First-principles data

[DFT (PBEsol)] Co3Si in I4/mmm: density of electronic states g(E) within roughly 0.4 eV on either side of the Fermi level = 1.263 states/eV per atom, spin polarisation near the Fermi level = -26.91 %, maximum spin magnetic moment on a single atom = 1.250 μB
[DFT-LDA] TiZrHfSe6 in Cm: density of electronic states g(E) within roughly 0.4 eV on either side of the Fermi level = 0.246 states/eV per atom
[r2SCAN+rVV10] Ni3Cu2Ga in Cmmm, (010) surface, 10.9 Å film: surface energy σ = 2.55 J/m²
[DFT (PBEsol)] MoW4Ta2 in Cm, neutral Mo-on-Ta antisite defect (next to 1 Mo, 2 Ta and 5 W), calculated in a cell of 28 atoms: density of electronic states g(E) within roughly 0.4 eV on either side of the Fermi level = 0.433 states/eV per atom
[HSE06 hybrid DFT] HfFe2PbO6 in Pmn21 (remark: not the ground state): net spin moment = 1.00 Bohr magnetons per atom
[r2SCAN meta-GGA] W3VCN3 in P3m1, neutral C vacancy, calculated in a cell of 32 atoms: density of electronic states g(E) within roughly 0.4 eV on either side of the Fermi level = 0.435 states/eV per atom
[PET-OMat-S (machine-learned potential)] MgLiCl2Br in P21/m: V/N = 23.3 A^3/atom
[mTASK] Pt2SSe3, As atom occupying a Se lattice site (site 2 of 2) in a sheet, on 1 of 12 sublattice sites (remark: doubtful): work function Φ = 5.46 eV
[DFT (PBEsol)] IrTa in Pmma, Mo atom occupying an Ir lattice site (site 2 of 2), on 1 of 12 sublattice sites (remark: doubtful: the cell, or its vacuum, may be too small for this result): density of electronic states g(E) within roughly 0.4 eV on either side of the Fermi level = 0.740 states/eV per atom
[r2SCAN meta-GGA] ZrY2P3 in I4/mmm, neutral Zr self-interstitial, calculated in a cell of 30 atoms (remark: doubtful: the average over energy may be far from the value at the Fermi level itself, and can even change the other way): density of electronic states g(E) within roughly 0.4 eV on either side of the Fermi level = 0.297 states/eV per atom
[r2SCAN+rVV10] MgNi in P63/mmc, neutral Ni vacancy, 36-atom cell: density of electronic states g(E) within roughly 0.4 eV on either side of the Fermi level = 0.691 states/eV per atom
[r2SCAN meta-GGA] Ba2GeBi5 in I4mm, neutral Ge-on-Bi antisite defect (5-fold site), 32-atom supercell, elemental reference states (remark: doubtful: the cells may differ in a second way, such as a distortion that only some of them made, so their differences needn't come from the stated change): ΔE_f = 0.40 eV